First-principles data

* Cl4KMnTl (P21/m, no. 11): r2SCAN+U+rVV10 NN Mn–Cl separation 2.34 Å, NN K–Cl separation 3.12 Å, NN Tl–Cl separation 3.17 Å